Simulation summary

Within r2SCAN, TiNi₄Pt₇ (P1̄, no. 2) is found to have an absolute local spin moment on Ti including SOC of 0.18 μB, an absolute local spin moment on Ni including SOC of 0.81 μB and a net spin magnetisation including spin-orbit coupling of 4.16 μB per formula unit.
SrFeNpO₅ (C2/c, no. 15) was studied in r2SCAN+U, where its absolute local spin moment on Fe including SOC equals 3.29 μB, its absolute local spin moment on Np including SOC equals 1.01 μB and its net spin magnetisation including spin-orbit coupling equals 4.94 μB per formula unit.
CoRh₂Pt (I4̄m2, no. 119) was studied in r2SCAN, where its absolute local spin moment on Co including SOC equals 2.23 μB, its absolute local spin moment on Pt including SOC equals 0.22 μB and its net spin magnetisation including spin-orbit coupling equals 2.93 μB per formula unit.
Within r2SCAN+U, CrWO₄ (Pc, no. 7) is found to have an absolute local spin moment on Cr including SOC of 2.51 μB, an absolute local spin moment on W including SOC of 0.42 μB and a net spin magnetisation including spin-orbit coupling of 3.97 μB per formula unit.
Pt₂CrAl (P4/mmm, no. 123) was studied in r2SCAN, where its absolute local spin moment on Cr including SOC equals 3.41 μB.
Within r2SCAN, LiPaU₂S₄ (P2/m, no. 10) is found to have an absolute local spin moment on U including SOC of 2.16 μB.
NiCuAu (Cmcm, no. 63) was studied in r2SCAN, where its absolute local spin moment on Ni including SOC equals 0.33 μB and its net spin magnetisation including spin-orbit coupling equals 0.29 μB per formula unit.
FeSbO₂Cl (P1, no. 1) was studied in r2SCAN+U+rVV10, where its absolute local spin moment on Fe including SOC equals 3.44 μB.
Within r2SCAN, Am₂CrGa₆ (Fm3̄m, no. 225) is found to have an absolute local spin moment on Am including SOC of 6.15 μB, an absolute local spin moment on Cr including SOC of 3.18 μB and a net spin magnetisation including spin-orbit coupling of 9.69 μB per formula unit.
Within r2SCAN, Ni2Pt3Ag (P-3m1) is found to have an absolute local spin moment on Ni including SOC of 1.04 μB, an absolute local spin moment on Pt including SOC of 0.18 μB and a net spin magnetisation including spin-orbit coupling of 2.43 μB per formula unit.
K₄La₃NpS₈ (R3̄m, no. 166) was studied in r2SCAN+rVV10, where its absolute local spin moment on Np including SOC equals 3.53 μB and its net spin magnetisation including spin-orbit coupling equals 3.87 μB per formula unit.
Within r2SCAN+rVV10, Gd3BiO4I4 (Amm2) is found to have an absolute local spin moment on Gd including SOC of 6.83 μB.